DFT results

A C atom (in C2H6GaO3; bonded to 3 H and O) of the adsorbed product of the step O-GaMe2* + O3 → O-GaMe(OOOMe)* (earlier: GaMe3 binds at O-H and loses Me as CH4) on α-cristobalite SiO2(101) slab with single (Q3) silanols at a coverage of 4.9 nm⁻² (areal coverage of 0.61 per square nanometer) was studied in r²SCAN+rVV10 (remark: the product may have lower forms), where its d_C-H equals 1.09 Å, its d_C-O equals 1.42 Å and its vertical position with respect to the top non-H surface atom prior to adsorption equals 1.2 Å.